HSE predicts that a random alloy of Hf0.75Zr0.25O2 [Pbca] has a calculated SOC-corrected band gap of 5.71 eV, a calculated direct band gap of 5.92 eV and a calculated bandgap bowing coefficient b of 0.55 eV.
HSE gives a chemically disordered alloy of CuAl(Te1−xSex)2 (x = 0.25) [I-42d] a calculated SOC-corrected band gap of 1.89 eV and a calculated bandgap bowing coefficient b of 1.49 eV.